Simulation summary

formula, space group, method, remark, volume [Å³/atom]
monoclinic Mg2CdS2Te, "Cm, no. 8", r2SCAN, -, 21.2
SrMo4W2S8, P-1, PBEsol, -, 18.4
orthorhombic RuIr5, "Cmmm, no. 65", PBEsol, -, 13.9
monoclinic Co3Si4, "C2/m, no. 12", HSE06, -, 12.2
hexagonal MgV4AlC2, "P-6m2, no. 187", r2SCAN, -, 12.5
trigonal Co2AlSi2, "P-3m1, no. 164", r2SCAN, -, 12.0
tetragonal BeCdO2, "I-42d, no. 122", PBEsol, -, 10.3
tetragonal Cs2PtF4BrCl, "I4mm, no. 107", PBEsol, -, 23.0
monoclinic ZrTiS2Se2, "C2/m, no. 12", rev-vdW-DF2, -, 21.8
orthorhombic HfTiVSi2Ge, "Pmmn, no. 59", PBEsol, -, 15.0
monoclinic Zn6TeSe5, "C2, no. 5", Stillinger-Weber (force field), -, 22.7
triclinic LuSc2CuO6, "P-1, no. 2", MACE-MPA-0+D3(BJ) (machine-learned potential), -, 11.3
orthorhombic HgZn4STe4, "Imm2, no. 44", PBEsol, -, 27.2
rhombohedral Cs3PS3, "R3m, no. 160", HSE06, -, 35.5
tetragonal Mg5Ta4, "I4/mmm, no. 139", HSEsol, -, 19.4
orthorhombic CuIn2AsTe2, "F222, no. 22", PBEsol, doubtful: it relaxed to a cell whose proportions differ from the given one's by over 8%, 29.2
rhombohedral Ba7SrIr2S12, "R32, no. 155", r2SCAN, -, 26.8
NbMoAs3, Cm, r2SCAN, -, 18.2
trigonal HgZn3STe3, "P3m1, no. 156", SevenNet-0 (machine-learned potential), -, 28.8
Ti2V2Mn, I4/mmm, r2SCAN, -, 14.0
orthorhombic Ta2TiMo5, "Fmmm, no. 69", EAM (force field), -, 16.4
trigonal KMgSbCl6, "P312, no. 149", PBEsol, -, 29.4
orthorhombic SrMgSi, "Pnma, no. 62", r2SCAN, -, 25.4
Ru4Ir3RhCo6, Pm, PET-OMat-S (machine-learned potential), -, 13.0